Computed values

According to HSE06+D3, C₁₁H₈BrN₃O (P1̄, triclinic) (under 1 GPa) has a theoretical energy gap of 3.13 eV.
At the PBEsol level, AlFeMnW (F4̄3m, cubic) (remark: without LO-TO splitting) shows an ω_max(Γ) of 359 1/cm.